Computed values

When a (11-20) thin film of ordered In0.5Al0.5N (~8 Å thick, indexed on the ordered crystal's axes, outermost In replaced by Y) is calculated with hybrid DFT (HSE06), the computed VBM–CBM gap is 2.41 eV. As measured, bulk AlN (zincblende, F-43m) has a band gap of 5.4 eV (indirect). When a (110)-oriented surface of cubic aluminium nitride (F-43m, cubic) (9.3 Å thick film) is calculated with HSE06@PBE, the computed VBM–CBM gap is 3.92 eV. We ran DFT-PBEsol on a (11-20)-oriented surface of trigonal ordered In0.5Al0.5P0.5Sb0.5 (P3m1, trigonal) (4.3 Å thick film) and found that its computed VBM–CBM gap is 1.49 eV. We ran PBE+D3(BJ) on the (11-20) surface of Cd3Hg2S3Se2 (R3m) (4.3 Å film) and found that its computed VBM–CBM gap is 1.77 eV. When bulk NaNbO3 (Pbcm) is measured, the band gap is 3.48 eV. When a (10-11)-oriented surface of ilmenite-type sodium metaniobate (4.5 Å thick film) is calculated with DFT (r2SCAN), the computed VBM–CBM gap is 4.32 eV. We ran PBE0@PBE on monoclinic NaSbTeSe (P2/m, monoclinic) and found that its computed VBM–CBM gap is 1.55 eV. When a (100)-oriented surface of tetragonal AgBiOTe (P4/nmm, tetragonal) (8.1 Å thick film) is calculated with DFT (LDA), the computed VBM–CBM gap is 0.24 eV. When trigonal TiSiC2 (P3m1, trigonal) is calculated with HSEsol, the computed VBM–CBM gap is 1.63 eV.